With r²SCAN, we obtain for a nanosheet of In3GaSe3S (remark: doubtful) a CBM depth below vacuum of 4.15 eV.
Calculations on Au on the Mo site (Au(Mo)) (11-fold site) in Mo3Al8 [C2/m] (16.7% Au) with r²SCAN yield a lattice parameter a of 9.143 Å, a b of 3.645 Å, a lattice constant c of 10.19 Å and a lattice volume change on a per-atom basis of 1.149 %.
With PET-MAD-S 1.6 (machine-learned potential), we obtain for Ca2Pt2GaSn3 [Cm] an arithmetic mean of the Voigt and Reuss shear moduli of 30.26 GPa, a Hill Young's modulus EH of 78.22 GPa, a ν_VRH of 0.293, a longitudinal wave speed cL in a polycrystal of 3.501 km/s, a vt (polycrystal) of 1.895 km/s and a Debye temperature (elastic) of 224.4 K.
Calculations on a nanosheet of Ga6Te2Se3S [Cm] (1 layer) with r2SCAN+D3(BJ) yield a theoretical Eg of 2.15 eV.